DFT results

When a (100)-oriented tetragonal Cs3TaO4 surface (space group I-42m) (6.1 Å thick) is calculated with PBEsol, the IP is 3.9 eV. We ran vdW-DF3-opt1 on a (010)-oriented monoclinic zirconium(IV) oxide surface (space group C2/m) (11.8 Å thick) and found that its IP is 6.7 eV. We ran HSE06 on a (11-20)-oriented rhombohedral LiLa2TaO6 surface (space group R-3) (5.7 Å thick) and found that its IP is 6.7 eV. When a (101)-oriented tetragonal PoGa2Se4 surface (space group I4/m) (9.7 Å thick) is calculated with TASK, the IP is 5.8 eV. When a sheet of Hf3PtS8 is calculated with HSE06, the IP is 6.8 eV. When the (001) surface of BaMgO2 (space group Pnma) (18.0 Å film) is calculated with vdW-DF, the IP is 4.4 eV. When the (010) surface of In3AsS3 (space group Cm) (8.1 Å film) is calculated with rMS-RPBEl, the IP is 5.9 eV. We ran LAK on a (010)-oriented monoclinic AgBi2S3Cl surface (space group P2_1/m) (9.9 Å thick) and found that its IP is 5.4 eV. We ran r2SCAN on a (10-11)-oriented hexagonal tungsten dinitride surface (space group P6_422) (15.8 Å thick) and found that its IP is 5.4 eV. When a (010)-oriented orthorhombic Ag2GeTe3 surface (space group Cmc2_1) (3.8 Å thick) is calculated with r2SCAN+D3(BJ)-ATM, the IP is 5.2 eV. We ran TM on the (001) surface of CaZnO2 (space group Pnma) (5.3 Å film) and found that its IP is 5.6 eV. We ran r2SCAN on a (010)-oriented monoclinic In2Ga2P3As surface (space group Cm) (4.0 Å thick) and found that its IP is 5.8 eV. We ran PBEsol on a (11-20)-oriented rhombohedral K2Na2HgAs2 surface (space group R-3m) (5.3 Å thick) and found that its IP is 3.0 eV. When a (11-20)-oriented hexagonal LiAgC2 surface (space group P-6m2) (7.5 Å thick) is calculated with HISS, the IP is 7.7 eV. We ran EV93 on a (100)-oriented orthorhombic HgZnTe2 surface (space group Pna2_1) (7.7 Å thick) and found that its IP is 4.8 eV. When a (010)-oriented monoclinic hafnium zirconate surface (space group Pc) (5.0 Å thick) is calculated with PBE0@PBE, the IP is 8.8 eV.